| Formula | Space group | Case | Method | Remark | Result |
|---|---|---|---|---|---|
| the reaction Al(CH3CH(CH2)CH3)3Cl* + RuCl3* → Al(CH3CH(CH2)CH3)2Cl* + Ru(CH3CH(CH2)CH3)Cl3* on Al/Ru-terminated RuAl(110) | - | - | harmonic transition-state theory on rev-vdW-DF2 | this method missed its lab check on barriers | log10 of the forward rate constant in s⁻¹ (200 °C, per site at unit coverages) 5.6; log10 of the forward rate constant in s⁻¹ (300 °C, per site at unit coverages) 6.7; log10 of the forward rate constant in s⁻¹ (400 °C, per site at unit coverages) 7.5; log10 of the backward rate constant in s⁻¹ (300 °C, per site at unit coverages) -7.9 |
| the reaction ScCp2Cl* → ScCp2* + Cl* on Al/Sc-terminated Al3Sc(111) precovered with 10.3 Sc per nm² | - | 2.03 nm² cell | r²SCAN+rVV10//rev-vdW-DF2 | the same calculation in rev-vdW-DF2 missed its lab check on clean surfaces' barriers; may include the slab's own magnetism; the program warned about an electronic state; it binds differently on the clean surface | energy of the transition state less that on the clean surface, both relative to the gas -2.13 eV |
| cluster of 6 iron atoms on hydroxylated monoclinic HfO2(-111) with 2.3 terminal OH per nm² and 2.3 bridging OH per nm² | - | adsorbed without reacting with the surface | HSE06+D3(BJ)//r²SCAN+rVV10 | the same calculation in r2SCAN+rVV10 missed its lab check; rests on an intact structure that is metastable against reacting with the surface; the program warned about an electronic state; the flat form isn't level | energy of the heaped or upright form less the flat-lying form -0.97 eV |
| CH2CO* dissociation to CHCO* + H* at the (111) surface of copper | - | - | harmonic transition-state theory on RPBE//rev-vdW-DF2 | - | log10 of the backward rate constant in s⁻¹ (300 °C, per site at unit coverages) 4.8; log10 of the reaction probability per collision from the gas (300 °C) -12.9 |
| Br-modified Al(111) (7.3 Br nm⁻² added to the bare surface) | - | recoil ejection of AlBr2 from the surface, simulated at 0 K in a 0.83 nm² cell, one trajectory: AlBr2 (2 Al-Br bonds to the surface, Al 1.27 Å below the highest atom) kicked as a whole along the outward normal with 3.434 eV, the departing fragment being the kicked atoms plus any ligands held on them, less any that have broken away | r²SCAN molecular dynamics | - | kinetic energy of the departing fragment along the normal (at 31.23 fs) 2.70 eV; kinetic energy of the departing fragment along the normal (at 62.4 fs) 1.61 eV; kinetic energy of the departing fragment along the normal (at 113.05 fs) 0.41 eV |
| a-InZnO (In:Zn = 5:1) | - | O atom (bonded to 3 In; 3.78 Å from the defect) at interstitial H (charge +1; as a hydroxyl; nearest metals In at 2.4 Å, In at 2.6 Å, Zn at 2.8 Å, In at 2.8 Å and In at 2.8 Å) | DFT-r2SCAN | not checked against measurements; a learned potential made the glass; without the cell's charged background, about 0.2 eV higher per unit of positive charge; with the core hole its sign may differ | initial-state O 1s binding-energy shift (relative to its element's mean in the defect-free film) 0.04 eV; initial-state O 1s binding-energy shift (relative to the same atom without the defect) 0.27 eV |
| monoclinic ZrO2 | P21/c, #14 | As_{O}, 3-fold Zr-coordinated O site, mean distance 2.09 Å, total magnetic moment 1 μB for q = +6 and 0 μB for q = +5, metastable configuration for q = +5 | DD-r²SCAN | it has rearranged away from the named sites; one charge is never the lowest (negative U); an unsure charge correction; such values missed their lab check | relaxation energy (charge +6, from the geometry of charge +5) 1.35 eV; Huang Rhys factor (charge +6, from the geometry of charge +5) 42; effective phonon energy (charge +6, along the +6/+5 configuration coordinate) 28 meV; relaxation energy (charge +5, from the geometry of charge +6) 1.63 eV; Huang Rhys factor (charge +5, from the geometry of charge +6) 49; effective phonon energy (charge +5, along the +6/+5 configuration coordinate) 30 meV |
| amorphous SiO2 on amorphous InGaZnO4 | - | Si atom (bonded to 3 O at 1.58 to 1.69 Å and 1 Si at 2.39 Å; 1.4 Å from the defect's centre; 2.0 Å into the amorphous SiO2 from the interface) at an O vacancy (charge 0; 3.2 Å into the amorphous SiO2 from the interface) in a stack | DFT-HSE06 | one small model of the interface | intrinsic-atomic-orbital (IAO) charge of Si (ground state) 1.31 e |